Compound; Space group; Theory; Result
KEuSiS4; P21; vdW-DF3-opt2; magnetic moment 0.86 Bohr magnetons per atom
rock-salt SrTe; Fm-3m; PBE0; cell volume per atom 37.5 Å³ per atom